Simulation summary

DFT-r2SCAN predicts that Sc4In3N7 (R-3m) (R-3m order with 29% unlike pairs) (remark: doubtful: it includes the strain energy of another functional's geometry) has an energy per atom referenced to the R3m atomic arrangement of 0.409 meV atom⁻¹.
DFT (LDA) predicts that ordered Ga₀.₅Al₀.₅N (Ima2, orthorhombic) (remark: doubtful: it includes the strain energy of another functional's geometry) has an energy per atom referenced to the R3m atomic arrangement of -2.792 meV atom⁻¹.
DFT-r2SCAN predicts that B₂NP (R3m, rhombohedral) (Pm order with 50% unlike pairs) (remark: doubtful: it includes the strain energy of another functional's geometry) has an energy per atom referenced to the R3m atomic arrangement of 0.007 meV atom⁻¹.
DFT-PBE gives ordered AlP₀.₅Sb₀.₅ (R3m, rhombohedral) (Pm order with 50% unlike pairs) (remark: doubtful: it includes the strain energy of another functional's geometry) an energy per atom referenced to the R3m atomic arrangement of -0.011 meV atom⁻¹.
HSEsol gives aluminum monoxycarbide (Ima2, orthorhombic) (remark: doubtful: it includes the strain energy of another functional's geometry) an energy per atom referenced to the R3m atomic arrangement of -75.55 meV atom⁻¹.
DFT (LDA) predicts that zinc tin nitride (F4̄3m, cubic) (remark: doubtful: it includes the strain energy of another functional's geometry) has an energy per atom referenced to the R3m atomic arrangement of 7.708 meV atom⁻¹.
r2SCAN+rVV10 gives ordered GeSe₀.₂₅S₀.₇₅ (Cm, monoclinic) (remark: doubtful: it includes the strain energy of another functional's geometry) an energy per atom referenced to the R3m atomic arrangement of -0.893 meV atom⁻¹.
GFN1-xTB (tight binding) predicts that ordered GaP₀.₅As₀.₅ (Ima2, orthorhombic) has an energy per atom referenced to the R3m atomic arrangement of -1.564 meV atom⁻¹.
RPBE gives HfNbCN (C2, monoclinic) (remark: doubtful: it includes the strain energy of another functional's geometry) an energy per atom referenced to the R3m atomic arrangement of -2.064 meV atom⁻¹.
MACE-MPA-0+D3(BJ) (machine-learned potential) predicts that Y₃Sc₄N₇ (R3̄m, rhombohedral) (R-3m order with 29% unlike pairs) has an energy per atom referenced to the R3m atomic arrangement of -0.024 meV atom⁻¹.
DFT-PBE gives Ga2AsSb (Ima2) an energy per atom referenced to the R3m atomic arrangement of -1.737 meV atom⁻¹.
DFT (LDA) predicts that K₃RbSeTe₄ (Imm2, orthorhombic) (remark: doubtful: it includes the strain energy of another functional's geometry) has an energy per atom referenced to the R3m atomic arrangement of -0.361 meV atom⁻¹.
DFT-PBEsol gives ordered CdSe₀.₅Te₀.₅ (Ima2, orthorhombic) an energy per atom referenced to the R3m atomic arrangement of -2.034 meV atom⁻¹.
DFT-r2SCAN gives Cs4SnTeS3 (Cm) (Cm order with 50% unlike pairs) (remark: doubtful: it includes the strain energy of another functional's geometry) an energy per atom referenced to the R3m atomic arrangement of 0.026 meV atom⁻¹.
PET-MAD-S 1.6 (machine-learned potential) gives ordered AlP₀.₅As₀.₅ (P4̄m2, tetragonal) an energy per atom referenced to the R3m atomic arrangement of -1.750 meV atom⁻¹.